Simulation summary

Compound; Case; Functional; Remark; Result
ZrO2:Mg (Pca2₁, 3.12% cation-site substitution, 1.56% of O sites vacant for charge balance); σ = 0, Zr31MgO63 SQS (one configuration), homogeneous P reversal through Pbcm, O anions traversing the metal planes; r²SCAN+rVV10; not checked against measurements; "switching barrier 124.9 meV per formula unit; energy of the reversed state relative to the start, with the dopants left in place 0.0 meV per formula unit; spontaneous polarization (half the charge switched along c) 65.6 μC/cm²"
ZrO2:Ba (Pca2₁, 3.12% cation-site substitution, 1.56% of O sites vacant for charge balance); (111) film with εxx = εyy = -1% in the film plane, one Zr31BaO63 SQS supercell, homogeneous reversal, former spacer layers carrying the polarization afterwards and former polar layers acting as spacers; DFT (r2SCAN); not checked against measurements; "switching barrier 49.1 meV per formula unit; energy of the reversed state relative to the start, with the dopants left in place 32.7 meV per formula unit; spontaneous polarization (half the charge switched along c) 48.1 μC/cm²"
polar orthorhombic (Pca21) Hf0.5Zr0.5O2 with Y on 6.25% of the cation sites and compensating vacancies on 1.56% of the O sites; (111) film at +3% biaxial strain, one quasi-random Hf15Zr15Y2O63 cell, uniform polarization reversal with oxygen crossing the cation planes, through Pbcm; HSE06 on r²SCAN+rVV10 geometries; not checked against measurements; switching barrier 197.4 meV per formula unit
Mg and Ta co-doped wurtzite AlN (25% and 12.5% of cation sites, respectively); (0001) film, +2% biaxial strain, one Al30Mg12Ta6N48 SQS, lowest-barrier unconstrained switching path found, 48 f.u.; r²SCAN+rVV10; not checked against measurements; switching barrier 53.2 meV per formula unit
Al0.75Sc0.25N (wurtzite), O content 6.25% of anion sites, compensating cation vacancies 2.08% of cation sites; 0 GPa, one Al35Sc12N45O3 quasirandom supercell, spatially uniform +P to −P switching through P6_3/mmc; r²SCAN+rVV10; not checked against measurements; "switching barrier 124.4 meV per formula unit; energy of the reversed state relative to the start, with the dopants left in place 10.7 meV per formula unit"
wurtzite-type AlN with scandium substituted on 25% of the cation sites; zero stress, single Al36Sc12N48 SQS, lowest-energy unconstrained switching path found, 48 f.u. reversed; DFT (PBEsol); not checked against measurements; switching barrier 71.4 meV per formula unit
polar orthorhombic (Pca21) ZrO2 with La on 3.12% of the cation sites, Al on 3.12% of the cation sites and compensating vacancies on 1.56% of the O sites; stress-free, one quasi-random Zr30LaAlO63 cell, uniform polarization reversal with oxygen crossing the cation planes, through Pbcm; r²SCAN+rVV10; not checked against measurements; "switching barrier 121.7 meV per formula unit; energy of the reversed state relative to the start, with the dopants left in place 0.9 meV per formula unit; spontaneous polarization (half the charge switched along c) 66.6 μC/cm²"
Mg and Zr co-doped wurtzite GaN (4.17% and 4.17% of cation sites, respectively); zero stress, single Ga44Mg2Zr2N48 SQS, lowest-energy unconstrained switching path found, 48 f.u. reversed; r²SCAN+rVV10; not checked against measurements; switching barrier 114.1 meV per formula unit
HfO2:Ca (Pca2₁, 3.12% cation-site substitution, 1.56% of O sites vacant for charge balance); (111) film, +2% biaxial strain, one Hf31CaO63 SQS, lowest-barrier unconstrained switching path found, 32 f.u.; r²SCAN+rVV10; "not checked against measurements; the path passes a structure below both polar states"; switching barrier 32.6 meV per formula unit
wurtzite Zn0.67Mg0.33O doped with Na on 4.17% of cation sites and charge-compensated by vacancies on 2.08% of the O sites; zero stress, single Zn30Mg16Na2O47 SQS, lowest-energy unconstrained switching path found, 48 f.u. reversed; HSE06 on r²SCAN+rVV10 geometries; "not checked against measurements; its saddle is one of uniform reversal"; switching barrier 55.6 meV per formula unit
wurtzite-type AlN with lanthanum substituted on 16.7% of the cation sites; (0001) film, +2% biaxial strain, one Al40La8N48 SQS, lowest-barrier unconstrained switching path found, 48 f.u.; DFT-LDA; not checked against measurements; switching barrier 36.4 meV per formula unit
Hf0.5Zr0.5O2:Gd (Pca2₁, 6.25% cation-site substitution, 1.56% of O sites vacant for charge balance); (001) epitaxial film, biaxial strain of -2%, alloy modelled by one Hf15Zr15Gd2O63 SQS, spatially uniform switching via a tetragonal structure; DFT (PBEsol); not checked against measurements; "switching barrier 42.9 meV per formula unit; energy of the reversed state relative to the start, with the dopants left in place 21.9 meV per formula unit; spontaneous polarization (half the charge switched along c) 54.2 μC/cm²"
wurtzite-type GaN with scandium on 41.7% of the cation sites, filling adjoining basal planes sequentially; stress-free conditions, Ga28Sc20N48 computational cell, 48 formula units reversing polarization by the lowest-barrier unconstrained path located; DFT (r2SCAN); not checked against measurements; switching barrier 68.0 meV per formula unit
Ca and Si co-doped wurtzite AlN (8.33% and 8.33% of cation sites, respectively); (0001) film, 0% biaxial strain, one Al40Ca4Si4N48 SQS, lowest-barrier unconstrained switching path found, 48 f.u.; DFT-LDA; not checked against measurements; switching barrier 79.6 meV per formula unit
polar orthorhombic HfO2 with Ti substituting for 9.38% of the cations; stress-free, one Hf29Ti3O64 SQS, homogeneous ferroelectric reversal along the tetragonal-mediated path; DFT-LDA; "not checked against measurements; the tetragonal structure is distorted"; "switching barrier 69.6 meV per formula unit; energy of the reversed state relative to the start, with the dopants left in place 2.0 meV per formula unit; spontaneous polarization (half the charge switched along c) 57.6 μC/cm²"
wurtzite-type Al0.67Sc0.33N with boron substituted on 16.7% of the cation sites; (0001) film, -2% biaxial strain, one Al24Sc16B8N48 SQS, lowest-barrier unconstrained switching path found, 48 f.u.; DFT (PBEsol); not checked against measurements; switching barrier 52.9 meV per formula unit
wurtzite-type Al0.67Sc0.33N with yttrium substituted on 2.08% of the cation sites; zero stress, single Al31Sc16YN48 SQS, lowest-energy unconstrained switching path found, 48 f.u. reversed; HSE06 on r²SCAN+rVV10 geometries; not checked against measurements; switching barrier 59.6 meV per formula unit
polar orthorhombic HfO2 with Si substituting for 6.25% of the cations; (111) film, 0% biaxial strain, Hf30Si2O64 SQS cell, homogeneous polarization switching via Pbcm with O crossing the cation planes; DFT (PBEsol); not checked against measurements; "switching barrier 195.3 meV per formula unit; energy of the reversed state relative to the start, with the dopants left in place 0.2 meV per formula unit; spontaneous polarization (half the charge switched along c) 80.3 μC/cm²"
Al0.75Sc0.25N (wurtzite), Hf content 12.5% of cation sites, compensating cation vacancies 4.17% of cation sites; zero stress, single Al28Sc12Hf6N48 SQS, lowest-energy unconstrained switching path found, 48 f.u. reversed; DFT (r2SCAN); not checked against measurements; switching barrier 39.0 meV per formula unit
wurtzite GaN with Y on 8.33% of the cation sites; stress-free, one quasi-random Ga44Y4N48 cell, uniform polarization reversal through the layered hexagonal structure; DFT (PBEsol); not checked against measurements; "switching barrier 391.7 meV per formula unit; energy of the reversed state relative to the start, with the dopants left in place 0.3 meV per formula unit"
polar orthorhombic (Pca21) Hf0.5Zr0.5O2 with Cr on 6.25% of the cation sites and compensating vacancies on 1.56% of the O sites; stress-free, one quasi-random Hf15Zr15Cr2O63 cell, uniform polarization reversal through the tetragonal structure; DFT-LDA; "not checked against measurements; the tetragonal structure is distorted"; "switching barrier 74.2 meV per formula unit; energy of the reversed state relative to the start, with the dopants left in place 29.6 meV per formula unit; spontaneous polarization (half the charge switched along c) 51.0 μC/cm²"
polar orthorhombic ZrO2 with Ge substituting for 6.25% of the cations; (111) epitaxial film, biaxial strain of +2%, alloy modelled by one Zr30Ge2O64 SQS, spatially uniform switching via a tetragonal structure; HSE06 on r²SCAN+rVV10 geometries; "not checked against measurements; the polar phase is strongly distorted; the path passes a structure below both polar states; the tetragonal structure is distorted"; switching barrier 16.4 meV per formula unit
polar orthorhombic (Pca21) HfO2 with uncompensated vacancies on 6.25% of the O sites; stress-free, Hf32O60 cell, uniform polarization reversal through the tetragonal structure; r²SCAN+rVV10; not checked against measurements; "switching barrier 73.9 meV per formula unit; energy of the reversed state relative to the start, with the dopants left in place 0.1 meV per formula unit; spontaneous polarization (half the charge switched along c) 56.5 μC/cm²"
Hf0.5Zr0.5O2:Fe (Pca2₁, 18.8% cation-site substitution, 4.69% of O sites vacant for charge balance); σ = 0, Hf13Zr13Fe6O61 SQS (one configuration), homogeneous P reversal through Pbcm, O anions traversing the metal planes; r²SCAN+rVV10; "not checked against measurements; an electronic state is unsure"; "switching barrier 137.1 meV per formula unit; energy of the reversed state relative to the start, with the dopants left in place 34.4 meV per formula unit; spontaneous polarization (half the charge switched along c) 72.4 μC/cm²"